DFT results

a free-standing (001) film of 6 cation layers cut from antipolar orthorhombic (Pbca) HfO2 (indexed on a 10.0 × 5.2 × 5.0 Å cell, bare, doped with 2 Y for Hf and 1 O vacancy per 52 Å² cell, dopants in the outermost cation layer) was studied in LDA on r2SCAN+rVV10 geometries (remark: the same calculation in r2SCAN+rVV10 missed its lab check; includes a rearrangement of a face with the dopants in the middle), where its ΔE_seg of Y from the middle of the slab (favorable if < 0) equals -0.571 eV per Y.